Simulation summary

Task: estimate the rev-vdW-DF2 result for adsorbed NH₃ + adsorbed Cl → adsorbed NH₂ + adsorbed HCl on Si-terminated CoSi₂(111).
Answer: transition-state N–H bond length for the bond being broken 1.91 Å, length of the forming H-Cl bond in the transition state 1.33 Å, magnitude of the imaginary vibrational wavenumber at the saddle point, slab kept rigid 111 cm-1, Q_ads^TS (Bader, net) -0.71 e and zero-point energy contribution to the forward activation barrier -0.15 eV

Q: What does rev-vdW-DF2 give for H–N bond cleavage in adsorbed NH, leaving H* and N*, on NiSi(111) with mixed Ni/Si termination?
A: The transition-state N–H bond length for the bond being broken is 1.56 Å, the magnitude of the imaginary vibrational wavenumber at the saddle point, slab kept rigid is 1349 cm-1, the Q_ads^TS (Bader, net) is -1.99 e and the zero-point energy contribution to the forward activation barrier is -0.17 eV.